La3Ag2NiGa2Sn [Imm2, #44]
functional: DFT-r2SCAN
near-Fermi-level density of states (DOS, window half-width ≈ 0.4 eV): 0.619 states/eV per atom
ΔE vs. Amm2 order: 3.518 meV per atom